Computed values

DFT (r2SCAN) predicts that ordered Fe2Si1.5Ge1.5 in C222, #21 (remark: doubtful: the gap is so narrow that the bands may be inverted) has an average electron effective mass of 2.54 m_0.

PBEsol+D3(BJ) gives NaAg2AlF6 in Fm-3m, #225 (at 3 GPa) an average electron effective mass of 0.45 m_0.

SCAN+rVV10 gives Ba2CdPBi in Cmc21 an average electron effective mass of 0.12 m_0.

MS2 predicts that Ca3WO6 in P21/c (+2.4% uniaxial strain along [100]) has an average electron effective mass of 1.12 m_0.

DFT (PBEsol) gives K4Au2PBi in Amm2 (-1% uniaxial strain along [100]) an average electron effective mass of 0.31 m_0.

r2SCAN+rVV10 gives La2ScInO6 in C2/m, #12 an average electron effective mass of 1.29 m_0.

DFT (LDA) gives PbZrO3 in P4mm an average electron effective mass of 0.31 m_0.

DFT (r2SCAN) predicts that Mg2TiO4 in Imma (-2.4% biaxial strain in the (010) plane, other dimensions held) has an average electron effective mass of 1.68 m_0.

DFT (r2SCAN) predicts that NaFeAs2O6 in R3, #146 (remark: not the ground state) has an average electron effective mass of 1.37 m_0.

DFT (r2SCAN) gives Cd8Mg2SeSTe8 in P1, #1 (at 3 GPa) an average electron effective mass of 0.13 m_0.

DFT (LDA) gives BaAlBO3F2 in P6_3/m, #176 (at 12 GPa) an average electron effective mass of 0.94 m_0.

GLLB-SC predicts that zinc telluride (ZnTe) in P6_422, #181 (at 2 GPa) has an average electron effective mass of 0.07 m_0. In the lab, ZnTe (F-43m) at ambient pressure shows an electron mass of 0.12 m_e (average weighted mass).

DFT (PBEsol) predicts that Al4P3Bi in I-42m, #121 has an average electron effective mass of 0.24 m_0.

DFT (PBEsol) predicts that Pb3HgZnS5 in R3m has an average electron effective mass of 0.54 m_0.

DFT (PBEsol) gives GaSnO3 in P-31m (on the lattice of AlSnO3) an average electron effective mass of 0.27 m_0.

DFT (r2SCAN) gives Cs2Rb2KCuP2 in R-3m an average electron effective mass of 0.26 m_0.

DFT (LDA) predicts that YBrClI in P-1 has an average electron effective mass of 1.34 m_0.

DFT (PBEsol) predicts that SrNiSO6 in P312, #149 (+0.5% biaxial strain in the (0001) plane) has an average electron effective mass of 2.61 m_0.

DFT (r2SCAN) gives InGa2Sc3N6 in Amm2, #38 (-1% biaxial strain in the (001) plane) an average electron effective mass of 0.14 m_0.

SCAN+rVV10 predicts that Pb3Mg3Se2Te4 in Cm, #8 has an average electron effective mass of 0.67 m_0.

DFT (r2SCAN) predicts that NaMg2AlSeS3 in Cm, #8 (+1% biaxial strain in the (010) plane) has an average electron effective mass of 0.29 m_0.

LDA (VWN) predicts that YGaO3 in Pm-3m, #221 has an average electron effective mass of 0.48 m_0.

optB88-vdW predicts that CsPo in Pbam has an average electron effective mass of 0.67 m_0.

rMS-RPBEl predicts that zinc blende Si0.5Sn0.5 has an average electron effective mass of 0.14 m_0.